First-principles data

| Formula | Space group | Case | Functional | Result |
|---|---|---|---|---|
| ordered Cd0.6Hg0.4Te | R3m | -2% biaxial strain parallel to (100) | MACE-MPA-0 (machine-learned potential) | strain energy Es 5.673 meV/atom; half-trace of the in-plane stress tensor (compression negative) -1.250 GPa |
| Hf3N6NbTi2 | Amm2 | [100] axis strained uniaxially by +4.5% | PET-MAD-S 1.6 (machine-learned potential) | strain energy Es 29.21 meV/atom; applied uniaxial stress (σ > 0 for tension) 17.64 GPa |